| compound | space group | functional | elastic stiffness constant C13 [GPa] | elastic stiffness constant C33 [GPa] | elastic stiffness constant C44 [GPa] | Poisson's ratio from the Hill-averaged bulk and shear moduli | isotropic aggregate V_P [km s⁻¹] | shear sound speed (polycrystalline) [km s⁻¹] |
|---|---|---|---|---|---|---|---|---|
| magnesium lanthanum bismuth oxide (Mg2LaBiO6) | R-3, rhombohedral | PBEsol | 75.01 | 206.1 | 61.87 | 0.280 | 5.972 | 3.303 |
| Be4HgSTe4 | R3m, rhombohedral | PBEsol | 32.56 | 134.1 | 26.05 | 0.282 | 4.114 | 2.268 |